Calculated properties

## CaV4O8 (space group Cm)
r2SCAN results
net magnetization: 0.46 μB/atom